wurtzite AlN, P_{N}, charge +3, spin 1/2, about C1 symmetry, nucleus: P with 1 N at 1.78 Å and 4 Al at 2.22 to 2.51 Å, part of the defect and with the most spin by DFT-HSE06 (remark: a lower, rearranged state exists; the isotropic part lacks core polarization) -> ³¹P Fermi contact hyperfine constant 63.6 MHz, b(³¹P) (A∥ = a + 2b) 214 MHz
zinc-blende GaP in F-43m, interstitial Ga, charge 0, spin 1/2, about Cs symmetry, nucleus: P with 5 Ga at 2.37 to 2.62 Å, 2.43 Å from the atom with the most spin, mean of 2 alike by r2SCAN on HSE06 geometries (remark: this charge is never the stable one; the state is in doubt; the isotropic part lacks core polarization) -> ³¹P Fermi contact hyperfine constant 192 MHz, b(³¹P) (A∥ = a + 2b) 7.90 MHz
monoclinic HfO₂, P_{O}, charge +2, spin 1/2, on the O site with 3 Hf at a mean 2.08 Å, about C1 symmetry, nucleus: P with 1 O at 1.69 Å and 3 Hf at 2.50 to 2.82 Å, part of the defect and with the most spin by r2SCAN on HSE06 geometries (remark: this charge is never the stable one; the isotropic part lacks core polarization) -> ³¹P Fermi contact hyperfine constant 337 MHz, b(³¹P) (A∥ = a + 2b) 224 MHz
hexagonal GaN, V_{N}–P_{N} pair, charge 0, spin 1/2, about Cs symmetry, nucleus: P with 4 Ga at 2.21 to 2.26 Å, part of the defect, 3.57 Å from the atom with the most spin by r2SCAN on HSE06 geometries (remark: the isotropic part lacks core polarization) -> ³¹P Fermi contact hyperfine constant -21.4 MHz, b(³¹P) (A∥ = a + 2b) -1.48 MHz
β-Si₃N₄ in P6₃/m, V_{N}–P_{Si} pair, charge +1, spin 1/2, on the N site with 3 Si at a mean 1.74 Å, about C1 symmetry, nucleus: P with 3 N at 1.68 Å, part of the defect and with the most spin by r2SCAN on HSE06 geometries (remark: this charge is never the stable one; the isotropic part lacks core polarization) -> ³¹P Fermi contact hyperfine constant 1702 MHz, b(³¹P) (A∥ = a + 2b) 109 MHz
zinc-blende Si₀.₅Ge₀.₅, V_{Si}–P_{Ge} pair, an ordered alloy, charge -1, spin 1, about C3v symmetry, nucleus: P with 3 Si at 2.30 Å, part of the defect, 3.72 Å from the atom with the most spin by r2SCAN on HSE06 geometries (remark: the ground state is unsure; the isotropic part lacks core polarization) -> ³¹P Fermi contact hyperfine constant -0.10 MHz, b(³¹P) (A∥ = a + 2b) -0.01 MHz
sapphire (Al₂O₃), P_{Al}, charge -1, spin 1/2, about C3 symmetry, nucleus: P with 3 O at 1.88 to 1.90 Å, part of the defect and with the most spin by r2SCAN on HSE06 geometries (remark: the isotropic part lacks core polarization) -> ³¹P Fermi contact hyperfine constant -114 MHz, b(³¹P) (A∥ = a + 2b) 331 MHz
4H-SiC in P6₃mc, Nᵢ–P_{Si} pair, 4H polytype, charge +1, spin 1/2, on the quasi-cubic site of Si, about C1 symmetry, nucleus: P with 4 C at 1.73 to 1.82 Å, part of the defect, 1.73 Å from the atom with the most spin by r2SCAN on HSE06 geometries (remark: the isotropic part lacks core polarization) -> ³¹P Fermi contact hyperfine constant -74.3 MHz, b(³¹P) (A∥ = a + 2b) -3.79 MHz
alpha-quartz SiO₂ in P3₂21, P_{Si}–Ge_{Si} pair, charge 0, spin 1/2, about C1 symmetry, nucleus: P with 4 O at 1.49 to 1.55 Å, part of the defect, 3.17 Å from the atom with the most spin by DD-PBE0 on HSE06 geometries (remark: this charge is never the stable one; the isotropic part lacks core polarization) -> ³¹P Fermi contact hyperfine constant 0.17 MHz, b(³¹P) (A∥ = a + 2b) 4.68 MHz
wurtzite ZnO, P_{O}, charge 0, spin 1/2, about C1 symmetry, nucleus: P with 4 Zn at 2.26 to 2.29 Å, part of the defect and with the most spin by DFT-HSE06 (remark: the isotropic part lacks core polarization) -> ³¹P Fermi contact hyperfine constant 21.0 MHz, b(³¹P) (A∥ = a + 2b) 216 MHz
zinc-blende InP, Pᵢ, charge 0, spin 1/2, about Cs symmetry, nucleus: P with 4 In at 2.52 to 2.56 Å, 4.16 Å from the atom with the most spin, mean of 2 alike by r2SCAN on HSE06 geometries (remark: the isotropic part lacks core polarization) -> ³¹P Fermi contact hyperfine constant 29.7 MHz, b(³¹P) (A∥ = a + 2b) 4.07 MHz